bixbyite In₂O₃ (space group Ia3̄), interstitial oxygen complexed with a tungsten dopant on an indium site (Oᵢ–W_In), charge +1, C1 symmetry, local vibrational mode: the 2nd highest of 5
functional: PBEsol at r2SCAN's lattice
remark: its lab check passed, but had no case like this
harmonic wavenumber: 715 cm-1

a-InGaO (In:Ga = 1:2), Ga atom (with a share of the trapped electrons; neighbours O at 1.91, 1.98, 2.08 and 2.10 Å; nearest metal In at 2.75 Å; 1.63 Å from the defect) at an O vacancy holding one H (charge -1; as H on metal; the missing O was bonded to 1 In and 2 Ga; nearest metals Ga at 1.6 Å, In at 1.7 Å, Ga at 2.1 Å, Ga at 3.2 Å and Ga at 3.8 Å)
functional: LAK on r2SCAN geometries
remark: such values missed their lab check; a learned potential made the glass; metals trap two of the electrons, and in HSE06 such forms are almost never as stable as charge +1; the sign means little, as η is near 1
quadrupole coupling C_Q of ⁷¹Ga: -14.6 MHz
field-gradient asymmetry η: 0.80

a-InZnO (In:Zn = 2:1), H atom (of a hydroxyl; nearest O at 0.969 and 2.12 Å; its O has Zn at 1.98 Å (which has 4 O), In at 2.23 Å (6 O), In at 2.27 Å (6 O)) at an O vacancy holding two H (charge +2; as one H on metal and a hydroxyl; the missing O was bonded to 3 In and 1 Zn; nearest metals In at 2.1 Å, In at 2.1 Å, In at 2.6 Å, Zn at 2.9 Å and In at 3.2 Å)
functional: LAK on r2SCAN geometries
remark: such values missed their lab check, which had only other elements; a learned potential made the glass
quadrupole coupling C_Q of ²H: 0.290 MHz
field-gradient asymmetry η: 0.04

amorphous multicomponent oxide with In, Ga and Zn cations in a mole ratio of 3:2:1, Zn atom (bonded to 4 O; 3.53 Å from the defect) at an O vacancy (charge 0; the missing O was bonded to 3 In; nearest metals In at 1.7 Å, In at 2.0 Å, In at 2.3 Å, Ga at 3.0 Å and Ga at 3.5 Å)
functional: r²SCAN
remark: such values missed their lab check; a learned potential made the glass; the sign means little, as η is near 1
quadrupole coupling C_Q of ⁶⁷Zn: -7.4 MHz
field-gradient asymmetry η: 0.97

diamond (C), magnesium–vacancy pair (Vac_C–Mg_C), ground-state configuration in each charge state
functional: r²SCAN
remark: the spin is unsure
lowest principal value of the elastic dipole (positive if it expands the crystal) (charge -1, Fermi level at the valence band top): 5.4 eV
middle principal value of the elastic dipole (positive if it expands the crystal) (charge -1, Fermi level at the valence band top): 17.4 eV
highest principal value of the elastic dipole (positive if it expands the crystal) (charge -1, Fermi level at the valence band top): 29.4 eV

GaN, interstitial iridium atom (Irᵢ), charge +2, spin 1/2, about Cs symmetry, nucleus: N with 1 Ir at 1.74 Å and 2 Ga at 1.90 to 2.12 Å, 1.74 Å from the atom with the most spin
functional: DD-PBE0 on HSE06 geometries
remark: this charge is never the stable one
isotropic ¹⁴N hyperfine coupling a: 9.84 MHz
axial ¹⁴N hyperfine coupling b (A∥ = a + 2b): 16.4 MHz
net spin on the atom (in its Voronoi cell): 0.307 electrons

zinc-blende BN, iron dopant on a boron site (Fe_B), total magnetic moment 0 μB for q = +1 and 1 μB for q = 0, metastable configuration at q = 0
functional: DD-r2SCAN
remark: a lower electronic state was found
mass-weighted displacement ΔQ between the charge states (+1/0): 0.72 amu^½ Å
largest displacement of an atom between the charge states (+1/0): 0.11 Å

amorphous multicomponent oxide with In, Ga and Zn cations in a mole ratio of 1:3:2, O atom (bonded to 2 In and 1 Ga; 2.58 Å from the defect) at an O vacancy holding one H (charge -1; as H on metal; the missing O was bonded to 2 Ga and 1 Zn; nearest metals Ga at 1.6 Å, Zn at 1.7 Å, Ga at 1.9 Å, Ga at 2.9 Å and Zn at 3.4 Å)
functional: r²SCAN
remark: not checked against measurements; a learned potential made the glass; it may ionize in a larger cell; metals trap two of the electrons, and in HSE06 such forms are almost never as stable as charge +1; without the cell's charged background, about 0.2 eV higher per unit of positive charge; with the core hole its sign may differ
initial-state O 1s binding-energy shift (relative to its element's mean in the defect-free film): -0.80 eV
initial-state O 1s binding-energy shift (relative to the same atom without the defect): -0.34 eV

gas-phase dissociative ionization e⁻ + CuCl(NMe3) → Cu(NMe3)⁺ + Cl + 2 e⁻
functional: CCSD(T)//ωB97X-D3(BJ)
remark: not checked against measurements
thermochemical threshold energy at 0 K: 10.59 eV

Zn_2 cluster on the clean wurtzite ZnO(101̄0) surface, minimum-energy configuration found, non-reacted with the surface
functional: r2SCAN+rVV10
remark: this method missed its lab check
binding energy per atom against isolated adatoms (positive if bound): -0.07 eV
energy to detach one atom as an isolated adatom: -0.14 eV
energy per atom relative to the bulk metal: 0.66 eV
binding energy per atom against free atoms (positive if bound): 1.02 eV

GaP, interstitial gallium (Gaᵢ), N↑ − N↓ equivalent to 0 μB at q = +3 and 1 μB at q = +2
functional: HISS
remark: such barriers missed their lab check, and real ones can be far lower
classical capture barrier from the configuration-coordinate curves (hole capture at charge +2): 0.15 eV
Marcus capture barrier (hole capture at charge +2): 0.15 eV

beta-Si3N4 (space group P63/m), Pd on Si's site, charge 0, spin 1, about C1 symmetry, nucleus: Si with 4 N at 1.71 to 1.75 Å, 2.89 Å from the atom with the most spin
functional: DD-PBE0 on HSE06 geometries
remark: the ground state is unsure; the isotropic part lacks core polarization
isotropic ²⁹Si hyperfine coupling a: 6.52 MHz
axial ²⁹Si hyperfine coupling b (A∥ = a + 2b): -0.45 MHz